Task: estimate the TASK on r²SCAN geometries result for 3C-SiC (F-43m) with Tl on 1.56% of the Si sites (7.6×10²⁰ cm⁻³) (periodic array of neutral dopants, at the undoped r2SCAN lattice, no spin-orbit coupling) (remark: not checked against measurements; its carriers are neither clearly free nor bound; the valence band edge is ill-defined).
Answer: calculated average position of the spin-minority impurity-derived gap band with respect to the valence band top 0.27 eV, calculated minimum energy E_min of the impurity-derived minority-spin gap states (vs. VBM) 0.14 eV, calculated top of the minority-spin in-gap impurity band relative to the VBM 0.38 eV, occupancy of the minority-spin in-gap impurity band 52 %, proportion of the impurity-induced minority-spin gap states residing on thallium 14 % and proportion of the impurity-induced minority-spin gap states on the thallium atom's nearest neighbours 31 %

Q: What does HSE06 on r²SCAN geometries give for SiGe (F-43m) with Mg on 6.25% of the Ge sites (1.5×10²¹ cm⁻³) (ordered alloy, periodic array of neutral dopants, at the undoped r2SCAN lattice, no spin-orbit coupling) (remark: not checked against measurements; its carriers are neither clearly free nor bound; the valence band edge is ill-defined)?
A: The calculated average position of the spin-minority impurity-derived gap band with respect to the valence band top is 0.24 eV, the calculated minimum energy E_min of the impurity-derived minority-spin gap states (vs. VBM) is -0.02 eV, the calculated top of the minority-spin in-gap impurity band relative to the VBM is 0.74 eV, the occupancy of the minority-spin in-gap impurity band is 13 %, the proportion of the impurity-induced minority-spin gap states residing on magnesium is 6 % and the proportion of the impurity-induced minority-spin gap states on the magnesium atom's nearest neighbours is 37 %.

Task: estimate the TASK on r²SCAN geometries result for InAlP2 in the P-4m2 structure with 3.12% substitution of In by Sn (3.4×10²⁰ cm⁻³) (ordered alloy, periodic array of neutral dopants, at the undoped r2SCAN lattice, no spin-orbit coupling) (remark: not checked against measurements; its carriers are neither clearly free nor bound).
Answer: calculated average position of the spin-minority impurity-derived gap band with respect to the valence band top 2.40 eV, calculated minimum energy E_min of the impurity-derived minority-spin gap states (vs. VBM) 2.11 eV, calculated top of the minority-spin in-gap impurity band relative to the VBM 2.54 eV, occupancy of the minority-spin in-gap impurity band 29 %, proportion of the impurity-induced minority-spin gap states residing on tin 24 % and proportion of the impurity-induced minority-spin gap states on the tin atom's nearest neighbours 36 %

Q: What does LAK on r²SCAN geometries give for Si3Ge (P-4m2) with Cd on 6.25% of the Ge sites (7.5×10²⁰ cm⁻³) (ordered alloy, periodic array of neutral dopants, at the undoped r2SCAN lattice, no spin-orbit coupling) (remark: not checked against measurements; its carriers are neither clearly free nor bound; the valence band edge is ill-defined)?
A: The calculated average position of the spin-minority impurity-derived gap band with respect to the valence band top is 0.18 eV, the calculated minimum energy E_min of the impurity-derived minority-spin gap states (vs. VBM) is -0.05 eV, the calculated top of the minority-spin in-gap impurity band relative to the VBM is 0.45 eV, the occupancy of the minority-spin in-gap impurity band is 34 %, the proportion of the impurity-induced minority-spin gap states residing on cadmium is 17 % and the proportion of the impurity-induced minority-spin gap states on the cadmium atom's nearest neighbours is 28 %.

Q: What does LAK on r²SCAN geometries give for AlAs (space group F-43m) doped with 6.8×10²⁰ cm⁻³ O occupying 3.12% of the As sublattice (periodic array of neutral dopants, at the undoped r2SCAN lattice, site symmetry 3m, no spin-orbit coupling) (remark: not checked against measurements)?
A: The calculated average position of the spin-minority impurity-derived gap band with respect to the valence band top is 2.12 eV, the calculated minimum energy E_min of the impurity-derived minority-spin gap states (vs. VBM) is 1.71 eV, the calculated top of the minority-spin in-gap impurity band relative to the VBM is 2.24 eV, the occupancy of the minority-spin in-gap impurity band is 0.0 %, the proportion of the impurity-induced minority-spin gap states residing on oxygen is 11 % and the proportion of the impurity-induced minority-spin gap states on the oxygen atom's nearest neighbours is 32 %.

Q: What does LAK on r²SCAN geometries give for BAs (space group F-43m) doped with O to 2.3×10²¹ cm⁻³ (6.25% substitution of As) (periodic array of neutral dopants, at the undoped r2SCAN lattice, site symmetry mm2, no spin-orbit coupling) (remark: not checked against measurements; the valence band edge is ill-defined)?
A: The calculated average position of the spin-minority impurity-derived gap band with respect to the valence band top is 1.46 eV, the calculated minimum energy E_min of the impurity-derived minority-spin gap states (vs. VBM) is 1.14 eV, the calculated top of the minority-spin in-gap impurity band relative to the VBM is 1.69 eV, the occupancy of the minority-spin in-gap impurity band is 0.0 %, the proportion of the impurity-induced minority-spin gap states residing on oxygen is 5 % and the proportion of the impurity-induced minority-spin gap states on the oxygen atom's nearest neighbours is 43 %.